When Sc4TiN5 (I4/mmm) is calculated with r2SCAN meta-GGA, the ρ is 4.52 g/cc, the formation energy ΔE_cp relative to the most competing phases is 15 meV per atom, the cohesive energy E_c is 6.59 eV per atom and the total DOS at the Fermi energy is 0.15 per eV per atom.

We ran HSE06+D3 on GeAsSe (Pnna) and found that its formation energy per atom is -0.18 eV per atom.

We ran rev-vdW-DF2 on Hf2BN (Cmcm) and found that its formation energy per atom is -1.33 eV per atom.

We ran Boltzmann equation in r2SCAN on ZnMn2O4 (I41/amd) and found that its fraction of the phonon thermal conductivity carried by interband tunneling at room temperature (r2SCAN BTE) is 2.72 % and its average phonon linewidth-to-frequency ratio at room temperature from the Boltzmann transport equation with r2SCAN is 1.53 %.

When ScPd2In4 (P4/mmm) is calculated with phonons alone in r2SCAN, at 300 K, the r2SCAN electron mean free path at room temperature, including any spin-orbit correction is 8.0 nm and the phonon contribution to the electrical resistivity at room temperature at the r2SCAN level, with any spin-orbit coupling (SOC) correction included is 23.58 μΩ-cm.

When TiNiSb (F-43m) is calculated with r2SCAN meta-GGA, the formation energy per atom is -0.56 eV per atom.

We ran r2SCAN+rVV10 on Mg3Pd4Bi (Im-3m) and found that its bulk modulus is 109 GPa.

We ran strained cells' levels (r2SCAN, without spin-orbit coupling) on wurtz-stannite Li2CdSnS4 and found that its conduction-band deformation potential is 2.0 eV.

When ilmenite-type MgGeO3 (R-3) is calculated with r2SCAN+U, the formation energy per atom is -2.43 eV per atom. Experimentally, MgGeO3 (phase not stated) has a formation enthalpy of -1208.3 kJ/mol (298 K).

We ran r2SCAN+DMFT at 600 K with a fixed double counting on L12 Mn3Ge (Pm-3m) (double counting: fixed, bands: r2scan, kelvin: 600, wavelength: 5000) and found that its paramagnetic gap from the DMFT optics calculation is 0.0 eV, its 5000 nm optical reflectivity within DMFT is 80 %, its absorption coefficient at a wavelength of 5000 nm from dynamical mean-field theory is 22.9 per μm, its ∫σ_DMFT(ω)dω/∫σ_band(ω)dω for ħω below 0.5 eV is 40 %, its DMFT solar absorptance of a flat surface is 40.5 % and its T_vis of a 10 nm metal film from DMFT is 21 %. Measurements on Mn3Ge (phase not stated) find a band gap of 0 eV (a metal, no gap).

When Aurivillius-phase BaBi2Ta2O9 (I4/mmm) is calculated with r2SCAN with the gap of HSE06, with independent particles, the optical constant k of the film at 532 nm is 0.00 and the film RI at 532 nm is 2.35.

We ran r2SCAN meta-GGA on the (100) surface of Sc4NiRh (I422) and found that its WF is 2.59 eV.

When K2Zn3O4 (C2/c) is calculated with r2SCAN meta-GGA, the ρ is 4.31 g/cc, the formation energy ΔE_cp relative to the most competing phases is -17 meV per atom and the cohesive energy E_c is 3.53 eV per atom.

When a (0 4 1) slab of KZnScTe3 (Cmcm) is calculated with r2SCAN+rVV10, the surface energy γ is 0.41 J m⁻².

When CdAlSbS (Pmn2_1) (temperature: 300, bands: hse06, carriers: holes, doping: 19) is calculated with strained cells' levels (r2SCAN, without spin-orbit coupling), the hole deformation potential is 3.3 eV.

We ran r2SCAN meta-GGA on a (0 2 3) slab of Nb4SiC2 (Cmcm) and found that its WF is 3.75 eV.

We ran GGA-PBEsol on MAX-phase Hf2AlC and found that its shear modulus μ is 110 GPa and its Young's modulus E is 263 GPa.

When PN2H (P2_12_12_1) is calculated with phonons at Γ and the response to a field (r2SCAN), the AMSET input static dielectric constant ε_0 is 6.4 and the effective polar phonon frequency in energy units is 98 meV.

When Gd3Ir7B2 (R-3m) is calculated with r2SCAN meta-GGA, the cell volume per atom is 15.8 Å3/atom.

We ran r2SCAN+rVV10 on CsErCdTe3 (Cmcm) and found that its ρ is 6.04 g/cc and its formation energy ΔE_cp relative to the most competing phases is -20 meV per atom. Experiment gives it a density of 6.016 g/cm³ (orthorhombic, calculated from X-ray cell).

When AgPS (Pnma) is calculated with r2SCAN+D4, the formation energy per atom is -0.16 eV per atom.

We ran r2SCAN+rVV10 on K2TcBr6 (Fm-3m) and found that its magnetic moment per atom is 0.00 Bohr magnetons per atom.

We ran HSE06 hybrid DFT on NaGe3P3 (Pmc21) and found that its κ_lat (a axis, 300 K, HSE06 BTE) is 8.77 W/m-K, its κ_L along b at room temperature (BTE, HSE06) is 0.69 W/m-K, its BTE-predicted c-direction phonon thermal conductivity κ_ph at room temperature in HSE06 is 1.89 W/m-K, its thermal-conductivity-weighted median phonon mean free path at room temperature from HSE06 BTE calculations is 25.3 nm, its mean lattice contribution to the thermal conductivity at room temperature with all elements monoisotopic (Boltzmann equation, HSE06) is 3.88 W/m-K and its Γ_4ph/Γ_total of heat-carrying modes (300 K, BTE, HSE06) is 14.5 %.

When PdAg2S (Cmcm) is calculated with r2SCAN meta-GGA, the cell volume per atom is 17.4 Å3/atom.

When Fe2Zn (P-3m1) is calculated with r2SCAN meta-GGA, the bulk modulus is 145 GPa.

When Sr2NiUO6 (P21/c) is calculated with HSEsol, the computed E_g is 3.26 eV.

We ran HSE06 hybrid DFT on gamma-Sr3WO6 and found that its computed smallest direct gap is 4.67 eV, its ρ is 6.29 g/cc and its formation energy ΔE_cp relative to the most competing phases is -34 meV per atom.

We ran r2SCAN meta-GGA on ScNbTc (P4/nmm) and found that its r2SCAN square-wire resistivity ρ (w = 8 nm, T = 300 K, any SOC correction included) is 27.0 μΩ-cm, its Drude relaxation time at room temperature (r2SCAN, with any spin-orbit correction) is 19.6 fs, its electrical resistivity due to phonon scattering at 77 K in the Ziman approximation, using r2SCAN with any correction for spin-orbit interaction is 1.92 μΩ-cm, its ħω_p (r2SCAN, incl. any SOC correction) is 4.01 eV, its relative increase in electron-phonon resistivity with temperature at room temperature in r²SCAN (spin-orbit correction included, if any) is 0.375 % per K and its ratio of worst-direction to best-direction resistivity in r2SCAN, after any SOC correction is 2.36.

We ran r2SCAN, harmonic on Sr2Au2Sn (Immm) and found that its max. phonon freq. (r2SCAN) is 145 cm⁻¹, its lowest r2SCAN vibrational frequency among modes that double the unit cell (negative for an imaginary mode) is 38 cm⁻¹ and its r2SCAN upper-to-lower edge frequency ratio of the lowest phonon band gap (1 if no gap) is 1.00.

We ran Boltzmann equation in r2SCAN+rVV10 on Li2Ba2ThS5 (C2/m) and found that its wave-like tunneling fraction of the lattice thermal conductivity at room temperature from r2SCAN with van der Waals corrections is 5.55 %, its κ_L anisotropy (max/min) at room temperature from the r²SCAN phonon BTE is 2.80, its smallest principal value of the lattice thermal conductivity tensor at room temperature from the Boltzmann transport equation with r²SCAN is 1.28 W/m-K, its mean fractional phonon linewidth ⟨Γ/ω⟩ at room temperature from vdW-corrected r²SCAN is 2.5 % and its lattice thermal conductivity (κ_xx + κ_yy + κ_zz)/3 at room temperature (r2SCAN, BTE) is 2.27 W/m-K.

When BaZnCl4 (I4_1/a) (temperature: 300) is calculated with r2SCAN+rVV10, the c-axis κ_lat at room temperature from first-principles Boltzmann transport (r²SCAN) is 0.84 W/m-K.

When Ni13Zn3 (Im-3m) is calculated with r2SCAN meta-GGA, the bulk modulus is 196 GPa.